First-principles data

| compound | symmetry | theory | remark | energy of mixing from AuHS and AuHSe in the Aem2 structure [meV/atom] |
|---|---|---|---|---|
| Au4H4Se3S | Cm | rVV10 | doubtful: the cell and its end members may not have kept one structure | 2.826 |